Calculated properties

Compound & Symmetry & Case & Method & Result & measured \\
\hline
antipolar ZrO$_2$ (orthorhombic, Pbca, No. 61) with cation-site occupancies of 6.25% Y and 6.25% Gd and a compensating O-site vacancy fraction of 3.12% & - & unstressed, disorder represented by a single Zr$_{28}$Y$_2$Gd$_2$O$_{62}$ quasirandom cell & r²SCAN+rVV10 & CN_eff(Y) 6.7; mean bond length around Y 2.274 Å; CN_eff(Zr) 6.5; mean bond length around Zr 2.140 Å; CN_eff(Gd) 7.2; mean bond length around Gd 2.356 Å & - \\
NbB$_2$ & P6/mmm & - & optB86b-vdW on r²SCAN geometries & enthalpy of formation -0.74 eV/atom & formation enthalpy = -251.2 kJ/mol, or -0.8678 eV/atom (298 K) \\